DFT results

Crystal; Space group; Case; measured; Method; Result
Fe3CoB2; Fmm2; +1.6% biaxial strain in the (010) plane; -; DFT-LDA; "D(E) averaged from about 0.2 eV below to about 0.2 eV above EF 0.773 states/eV per atom; spin polarization near EF -1.24 %; max. atomic spin moment ms 1.600 μ_B; E_strained − E_unstrained 7.013 meV/atom; half-trace of the in-plane stress tensor (compression negative) 8.391 GPa"
WTa₂S₆; Cm, no. 8; -; -; DFT-LDA; D(E) averaged from about 0.2 eV below to about 0.2 eV above EF 0.539 states/eV per atom
face-centered cubic aluminum; -; -; shear modulus = 27 GPa (291 K), Young's modulus = 70 GPa (thin rod), C11 = 112 GPa (single crystal, 293 K), C12 = 62.6 GPa (single crystal, 293 K, ultrasonic); GGA-PBEsol; "D(E) averaged from about 0.2 eV below to about 0.2 eV above EF 0.383 states/eV per atom; ⟨vF⟩ 14.96 10⁵ m/s; G_VRH 34.89 GPa; Young's modulus (Voigt–Reuss–Hill average) 91.77 GPa; elastic constant C11 121.9 GPa; elastic constant C12 63.07 GPa"
zinc metagermanate; R3m, no. 160; -; -; r2SCAN+D3(BJ); D(E) averaged from about 0.2 eV below to about 0.2 eV above EF 0.128 states/eV per atom
elemental silver; Fm-3m, no. 225; +1% uniaxial strain parallel to [001]; -; GGA-PBE; "D(E) averaged from about 0.2 eV below to about 0.2 eV above EF 0.274 states/eV per atom; ⟨vF⟩ 13.93 10⁵ m/s; E_strained − E_unstrained 0.043 meV/atom; uniaxial normal stress (compression negative) 0.293 GPa"
WNbSTe₃; P3m1, no. 156; -; -; DFT-LDA; D(E) averaged from about 0.2 eV below to about 0.2 eV above EF 0.695 states/eV per atom
MgAg2Cd; Fm-3m; -; -; DFT-LDA; "D(E) averaged from about 0.2 eV below to about 0.2 eV above EF 0.253 states/eV per atom; ⟨vF⟩ 13.91 10⁵ m/s"
Co₃Fe₃Si₂; R3m, no. 160; under biaxial strain of -0.5% in the (0001) plane; -; BLYP; "D(E) averaged from about 0.2 eV below to about 0.2 eV above EF 0.515 states/eV per atom; spin polarization near EF -18.21 %; max. atomic spin moment ms 2.708 μ_B"
Mg₂Na₂SiSe; Pmm2, no. 25; -; -; PW91; D(E) averaged from about 0.2 eV below to about 0.2 eV above EF 0.170 states/eV per atom
B2 CoAl; Pm-3m, no. 221; -; -; r²SCAN; "D(E) averaged from about 0.2 eV below to about 0.2 eV above EF 0.360 states/eV per atom; ⟨vF⟩ 3.276 10⁵ m/s"
tantalum diselenide; P6₃/mmc, no. 194; -; -; optB88-vdW; "D(E) averaged from about 0.2 eV below to about 0.2 eV above EF 0.837 states/eV per atom; G_VRH 21.85 GPa; Young's modulus (Voigt–Reuss–Hill average) 56.46 GPa; elastic constant C11 153.0 GPa; elastic constant C12 52.81 GPa; elastic constant C13 8.40 GPa"
Cu₅Pt; Cmmm, no. 65; -1% uniaxial strain parallel to [001]; -; rev-vdW-DF2; D(E) averaged from about 0.2 eV below to about 0.2 eV above EF 0.317 states/eV per atom